Simulation summary

formula & symmetry & case & functional & remark & result \\
\hline
3C-SiC & F-43m & Ni on Si's site, net spin 2 μB at charge 0 and 3 μB at charge -1 & hybrid DFT (HSE06) & - & acceptor ionization energy (0/-) 0.93 eV; charge-state transition level (0/-) under the CBM 1.30 eV \\
m-HfO$_2$ & - & H$_{\mathrm{i}}$–O$_{\mathrm{i}}$ pair, in its lowest form at each charge & DFT (r2SCAN) & not checked against measurements & charge-state transition level (+/-) referenced to the VBM 1.25 eV; dε(+1/-1)/dP, referenced to the VBM 10 meV/GPa; linear pressure coefficient of E$_{CBM}$ − ε(+1/-1) -5 meV/GPa \\
Si & - & Mg$_{\mathrm{Si}}$ center, net spin 1 μB at charge -1 and 0 μB at charge -2 & hybrid DFT (HSE06) & - & charge-state transition level (-/2-) referenced to the VBM 0.78 eV; charge-state transition level (-/2-) under the CBM 0.36 eV \\
Ge_S in free-standing monolayer 2H-WS$_2$ & - & - & dielectric-dependent range-separated hybrid r²SCAN & such values missed their lab check & charge-state transition level (-/2-) referenced to the VBM 2.66 eV; charge-state transition level (-/2-) under the CBM 0.26 eV; vacuum-referenced (-1/-2) charge transition level -3.77 eV \\
2H-MoSe2 & P63/mmc & F on Se's site & hybrid DFT (HSE06) & this method missed its lab check & charge-state transition level (+/0) referenced to the VBM 0.58 eV; donor ionization energy (+/0) 0.83 eV \\
intra-sublayer S divacancy in free-standing 1T-phase monolayer PtS$_2$ & - & - & r²SCAN+rVV10 & an unsure charge correction; such values missed their lab check & charge-state transition level (2+/+) referenced to the VBM -0.56 eV; charge-state transition level (2+/+) under the CBM 2.63 eV; vacuum-referenced (+2/+1) charge transition level -7.24 eV \\
m-ZrO$_2$ & - & Rh$_{\mathrm{Zr}}$ center, in its lowest form at each charge & DFT (r2SCAN) & not checked against measurements & charge-state transition level (-/3-) referenced to the VBM 3.29 eV; dε(-1/-3)/dP, referenced to the VBM 23 meV/GPa; linear pressure coefficient of E$_{CBM}$ − ε(-1/-3) -22 meV/GPa \\
β-Si$_3$N$_4$ & P6$_3$/m & Se$_{\mathrm{N}}$ center, on the 2c site with 3 Si neighbours at a mean 1.73 Å & DD-RSH-CAM & the carriers may be the host's own; a charge may not be stable; this method missed its lab check & charge-state transition level (3+/2+) referenced to the VBM 0.58 eV; charge-state transition level (3+/2+) under the CBM 6.30 eV \\
Se_W in freestanding 1L WSe$_2$ (2H phase, biaxial strain ε = −2%) & - & - & dielectric-dependent range-separated hybrid r²SCAN & such values missed their lab check & charge-state transition level (+/0) referenced to the VBM 0.48 eV; donor ionization energy (+/0) 2.19 eV; vacuum-referenced (+1/0) charge transition level -5.22 eV; acceptor ionization energy (0/-) 1.54 eV; charge-state transition level (0/-) under the CBM 1.13 eV; vacuum-referenced (0/-1) charge transition level -4.16 eV \\
alpha-quartz SiO2 & P3221 & interstitial Ir, net spin 0 μB at charge +3 and 1 μB at charge +2, in a metastable form at charge +2 & HISS & an unsure charge correction; this method missed its lab check & charge-state transition level (3+/2+) referenced to the VBM 0.91 eV; charge-state transition level (3+/2+) under the CBM 8.06 eV \\
rhombohedral MoS$_2$ & - & In$_{\mathrm{Mo}}$ center & hybrid DFT (HSE06) & a charge may not be stable; not checked against measurements & charge-state transition level (2-/3-) referenced to the VBM 1.26 eV; charge-state transition level (2-/3-) under the CBM 0.08 eV \\
interstitial O in amorphous InGaZnO$_4$ (cooling rate of 3 × 10¹² K/s) & - & at a site where it rests at charge 0 as a peroxide ion, with O bonded to Ga at 2.02 Å, In at 2.22 Å, and O bonded to In at 2.16 Å, In at 2.24 Å & DFT (r2SCAN) & a learned potential made the glass; not checked against measurements, and a related check on crystals missed; one site in one model & charge-state transition level (0/2-) referenced to the VBM 0.68 eV \\